First-principles data

| Formula | Symmetry | Case | Functional | Remark | E_form [eV] |
|---|---|---|---|---|---|
| monoclinic SiGe | Cm | neutral germanium vacancy (next to 1 Ge and 3 Si), 36-site supercell, μ_Si at the Si-rich limit | PET-OMat-S (machine-learned potential) | - | 3.31 |
| trigonal Cd2Hg3ZnTe6 | P3m1 | neutral mercury vacancy (site 3 of 3), 36-atom supercell, referenced to the pure elements | DFT (r2SCAN) | doubtful | 1.59 |
| Sc5InN6 | Cmmm | neutral Sc vacancy (site 3 of 3), 24-atom cell, from the pure elements | DFT (r2SCAN) | doubtful: it includes the strain energy of another functional's geometry | 9.94 |
| 15R-zinc sulfide | - | neutral zinc vacancy (site 5 of 5), 40-site supercell, μ_S at the S-rich limit | DFT (PBE) | doubtful: it includes the strain energy of another functional's geometry | 2.19 |